Simulation summary

We ran HSE06 on spinel CdIn2O4 (Fd-3m) (+1.2% biaxial strain in the (111) plane) and found that its a-axis lattice constant is 9.233 Å, its calculated density is 6.856 g/cc, its mean nearest-neighbour distance is 2.192 Å, its shortest Cd–neighbor distance in the first coordination shell is 2.203 Å, its longest Cd bond length in the first coordination shell is 2.218 Å and its εzz (z normal to the (111) plane) is -1.019 %. When unstrained CdIn2O4 (spinel, Fd-3m) is measured, a = 9.167 Å and the density is 6.92 g/cm³ (powder).